First-principles data

AMSET without the carriers' screening of phonons (r²SCAN's bands fitted to HSE06's, with spin-orbit coupling) predicts that Cu3Au3Ta2Te8 in R3m (temperature: 600, bands: hse06, carriers: electrons, doping: 19) has an n-type Seebeck coefficient S (10¹⁹ cm⁻³, 600 K, AMSET) of -498 μV K⁻¹, a (S²σ)_max along the best-performing axis (n-type, T = 600 K, AMSET) of 16.8 μW/(cm K²), a thermoelectric power factor (PF) anisotropy ratio, best/worst axis, with electron doping optimised for the best axis (AMSET, T = 600 K) of 1.3 and a peak dimensionless figure of merit for electron carriers at 600 K with an assumed phonon thermal conductivity κ<sub>ph</sub> of 0.73.
AMSET without the carriers' screening of phonons (r²SCAN's bands fitted to HSE06's, with spin-orbit coupling) predicts that HfI<sub>2</sub> in #194 (temperature: 600, bands: hse06, carriers: electrons, doping: 19) has an n-type Seebeck coefficient S (10¹⁹ cm⁻³, 600 K, AMSET) of -452 μV K⁻¹, a maximum n-type power factor at 600 K (AMSET) of 76.4 μW/(cm K²), a (S²σ)_max along the best-performing axis (n-type, T = 600 K, AMSET) of 76.5 μW/(cm K²), a thermoelectric power factor (PF) anisotropy ratio, best/worst axis, with electron doping optimised for the best axis (AMSET, T = 600 K) of 1.0 and a peak dimensionless figure of merit for electron carriers at 600 K with an assumed phonon thermal conductivity κ<sub>ph</sub> of 2.38.
AMSET without the carriers' screening of phonons (r²SCAN's bands fitted to HSE06's, with spin-orbit coupling) gives LaScTe3 in Pnma (temperature: 600, bands: hse06, carriers: electrons, doping: 19) an n-type Seebeck coefficient S (10¹⁹ cm⁻³, 600 K, AMSET) of -565 μV K⁻¹, a maximum n-type power factor at 600 K (AMSET) of 11.0 μW/(cm K²), a (S²σ)_max along the best-performing axis (n-type, T = 600 K, AMSET) of 15.1 μW/(cm K²), a thermoelectric power factor (PF) anisotropy ratio, best/worst axis, with electron doping optimised for the best axis (AMSET, T = 600 K) of 3.0 and a peak dimensionless figure of merit for electron carriers at 600 K with an assumed phonon thermal conductivity κ<sub>ph</sub> of 0.53.